| Crystal | Symmetry | Theory | Mean distance from Ca to its 13 nearest neighbours [Å] |
|---|---|---|---|
| SrCaIrPtSn4 | Amm2 | r²SCAN | 3.413 |